Calculated properties

Mg$_{4}$RhZn$_{3}$ (P4/mmm) by DFT (r2SCAN) → worst-axis ρ$_{0λ}$ 12.0 ×10⁻¹⁶ Ω m²
Y$_{2}$Ru$_{3}$PtSi$_{4}$ (P-4m2) by DFT (r2SCAN) → number of electrons in occupied 4d states per Y atom 2.0, DOS-weighted average of E − E$_{F}$ over occupied Y 4d states -2.86 eV, number of electrons in occupied 4d states per Ru atom 7.5, DOS-weighted average of E − E$_{F}$ over occupied Ru 4d states -2.63 eV, number of electrons in occupied 5d states per Pt atom 8.9, DOS-weighted average of E − E$_{F}$ over occupied Pt 5d states -4.83 eV